* Ta5Al [C2/m]: HSE06 density of states within about 0.2 eV of the Fermi energy 0.555 states/eV per atom
* tetragonal FeMn4Hf5 [P4/mmm]: LDA density of states within about 0.2 eV of the Fermi energy 1.093 states/eV per atom, largest on-site spin moment 0.002 Bohr magnetons, near-EF spin polarization -39.44 %
* FeAlSi2 [Cmcm], +4.5% uniaxial strain along [001]: vdW-DF3-opt2 density of states within about 0.2 eV of the Fermi energy 0.383 states/eV per atom
* tetragonal In2PdF5 [P4/mmm], +2% equibiaxial strain in (001), other strain components zero: PBEsol density of states within about 0.2 eV of the Fermi energy 0.066 states/eV per atom, energy difference ΔE with respect to the unstrained lattice 0.773 meV per atom, mean biaxial stress (tension positive) 0.859 GPa
* ZrMn2P2 [I4/mmm]: BLYP density of states within about 0.2 eV of the Fermi energy 0.784 states/eV per atom
* trigonal BiMoBaO6 [P312], in the unit cell of BaMoSbO6: LAK density of states within about 0.2 eV of the Fermi energy 0.306 states/eV per atom
* hexagonal SnIn4C2S [P-6m2]: r2SCAN density of states within about 0.2 eV of the Fermi energy 0.168 states/eV per atom
* CrB-type vanadium monoboride [Cmcm]: vdW-DF3-opt2 density of states within about 0.2 eV of the Fermi energy 0.307 states/eV per atom, average band velocity magnitude at EF 3.986 10⁵ m/s